HISS gives H interstitial in an amorphous Sn-Zn mixed oxide (Sn:Zn = 1:2 by moles of metal) (site-averaged) (remark: a learned potential made the glass; not checked against measurements; leaves out levels buried in the valence band, so may be too shallow; some of its traps are shallow in r2SCAN, and may ionise in a larger cell) a filled Kohn-Sham defect level relative to the conduction band minimum, charge -1, as a hydroxyl beside two trapped electrons of -1.50 eV.

optB86b-vdW predicts that a bilayer of HfSSe (S-Hf-Se from the bottom) in AbC BaC stacking (site letters run upward through the stack, cations lowercase and anions uppercase) (remark: not checked against measurements) has a change in electrostatic potential from the bottom vacuum to the top vacuum of -64.4 mV, an interlayer shear phonon frequency with the layers treated as rigid of 12.6 cm⁻¹ and an interlayer breathing frequency ω_LB in the rigid-layer model of 28.9 cm⁻¹.

HSE06 on r2SCAN geometries gives the 18 Ga atoms in amorphous In-Ga-Zn oxide (In:Ga:Zn = 1:1:2) (defect-free, quenched sample 7) (remark: such values missed their lab check; a learned potential made the glass) a mean absolute ⁷¹Ga NQCC (C_Q) over all Ga nuclei of 16.5 MHz and a ⟨abs(C_Q)⟩ of ⁷¹Ga over the 17 sites with 4 Ga–O bonds each of 16.2 MHz.

B2GP-PLYP-D3(BJ)//ωB97X-D3(BJ) gives the gas-phase dissociative ionization e⁻ + Co(tBu-dad)2 → Co(tBu-dad) + tBu-dad⁺ + 2 e⁻ (tBu-dad: 1,4-di-tert-butyl-1,4-diazabutadiene) (remark: not checked against measurements; a ground state's spin is unsure) an E_th (thermochemical, 0 K) of 11.40 eV.

HSE06-D3(BJ)//r2SCAN+rVV10 with a ωB97M-V cluster correction predicts that the reaction N-H* + SiH3Cl → N-SiH3* + HCl (first ligand exchange) on β-Si3N4(0001) with 6.0 NH2 and 6.0 NH per nm² (1.50 nm² cell) (remark: not checked against measurements) has an initial-state adsorption energy ΔE_ads (negative if energetically favourable) of -0.55 eV, a final-state energy with the by-product desorbed, referenced to the isolated reactants of 0.12 eV, an E(adsorbed products before desorption) − E(separated reactants) of -0.13 eV and an energy change on desorption of the product molecule (adsorbed → gas) of 0.24 eV.

ωB97M-V//ωB97X-D3(BJ) gives the gas-phase ligand exchange RhH(CO)4 + In(CH3)3 → Rh(CH3)(CO)4 + InH(CH3)2 (remark: not checked against measurements) a ΔH_rxn at 298 K of 51.8 kJ/mol, a molar Gibbs energy change on reaction at 100 °C and a pressure of 1 bar of 57.5 kJ/mol, a molar Gibbs energy change on reaction at 200 °C and a pressure of 1 bar of 58.5 kJ/mol, a molar Gibbs energy change on reaction at 300 °C and a pressure of 1 bar of 59.5 kJ/mol and a molar Gibbs energy change on reaction at 400 °C and a pressure of 1 bar of 60.3 kJ/mol.

harmonic transition-state theory on r2SCAN+rVV10//rev-vdW-DF2 gives the reaction Pt(CH2CHCH2)2* → Pt(CH2CHCH2)(CH2CHCH)* + H* on Si-terminated PtSi(011) (axes b < a < c) precovered with 3.8 CH3 per nm² (simulation cell of 1.58 nm² in the surface plane) (remark: the same calculation in rev-vdW-DF2 missed its lab check on clean surfaces' barriers; the barrier may be too high, as the path starts above the reactants' lowest state; the layer rearranges into a higher form than its reference, and a lower one may exist; the barrier may be too low, as DFT didn't follow the whole path; may be too fast, as any rise to the separated fragments isn't counted) a log10 of the reactive sticking probability at 300 °C, assuming no blocking by the layer of 0.0.

DD-RSH-CAM gives Bi replacing Mg (Bi_Mg) in magnesium aluminum oxide spinel a ZPL energy for electron capture by the +2 charge state of 6.17 eV, a relaxation energy for electron capture in charge state +2 of 1.18 eV, a ⟨ħω⟩ (e⁻ capture, initial q = +2) of 93 meV, a lower bound on the HR factor for electron capture at charge +2 of 12.6, a classical nonradiative multiphonon (NMP) barrier for electron capture in charge state +2 of 5.31 eV and a photoluminescence peak energy for radiative recombination of a conduction-band electron with the defect in charge state +2 of 5.00 eV.

HISS + one-dimensional multiphonon theory with HSE06 coupling gives Ti replacing In (Ti_In) in indium(III) phosphide (InP) (μ_tot(q = +1) = 0 μB, μ_tot(q = 0) = 1 μB) (remark: depends on where the coupling is taken; such values missed their lab check badly, and real capture can be far faster) a direct multiphonon hole capture cross-section at 300 K, charge state 0 of 2.7e-19 cm².

PBEsol on rescaled r2SCAN geometries gives an isolated [100] wire in vacuum, 0.78 nm in diameter, of titanium disilicide (TiSi2) [#63] (12 atoms/cell, cell formula Ti4Si8) (remark: not checked against measurements) an energy ΔE above the bulk crystalline phase (T = 0 K) of 1.025 eV/atom and a (E − E_bulk)/A at 0 K (A the nominal surface area) of 2.30 J/m².

r2SCAN predicts that the vacancy-N pair (v_La–N_O) in rhombohedral LAO (charge +1, C1 symmetry, local vibrational mode: the highest of 2 found about its light atoms) has a proportion of the vibrational mode's kinetic energy localised on the nitrogen of the defect of 0.60, a fraction of the mode's kinetic energy on one O atom 1.37 Å from the defect N atom of 0.26, a fraction of the mode's kinetic energy on one O atom 1.40 Å from the defect N atom of 0.14 and an angle between the c axis and the displacement of the defect N atom of 88 degrees.

DD-PBE0 on HSE06 geometries gives Ga on Al's site next to Zr on Al's site in wurtzite AlN [P63mc] (charge 0, spin 1/2, about Cs symmetry, nucleus: Zr with 5 N at 2.06 to 2.72 Å, part of the defect and with the most spin) (remark: not checked against measurements) a ⁹¹Zr quadrupole coupling constant C_Q of -21.3 MHz.

RPBE//rev-vdW-DF2 gives the reaction CuI* + Al* → AlI* + Cu* on Al-terminated θ-CuAl2(001) precovered with 15.7 Al per nm² (1.46 nm² cell) (remark: this method puts whole depositions too far uphill; the surface itself rearranges; it may split as it lands; an adsorbed state may be short-lived) a ΔE_rxn (species adsorbed separately) of -0.21 eV.

rev-vdW-DF2 gives (CH3)3CNH2(ads) → CH3C(CH2)(CH3)NH2(ads) + H(ads) on Ru(0001) at a PhEt precoverage of 1.3 nm⁻² (1.59 nm² cell, PhEt: ethylbenzene) (remark: this method missed its lab check on clean surfaces' barriers; the clean surface's cell may differ in width) a coverage-induced shift of the transition-state energy from its clean-surface value, both relative to the gas phase of 0.35 eV.

r2SCAN+rVV10 on rev-vdW-DF2 geometries predicts that an ordered monolayer of the alcohol C8H18O (R-OH → RO* + ½ H2, R = octyl) on clean RuAl(110) surface (surface density 3.99 molecules per nm², 1 in each cell) (remark: not checked against measurements; r2SCAN+rVV10's magnetism here may be an artefact) has an energy of reaction per attached molecule starting from the unfunctionalised substrate and the gas (negative if downhill) of -1.71 eV and a work function of the bare surface of 4.80 eV.

DD-RSH-CAM predicts that Br on O's site in monoclinic HfO2 [P21/c] (on the 4e site with 3 Hf + 1 O neighbours at a mean 2.19 Å) (remark: a lower state may be missing; this method missed its lab check) has a trap level E_t − E_v (3+/+) of 1.59 eV and a trap depth E_c − E_t (3+/+) of 5.26 eV.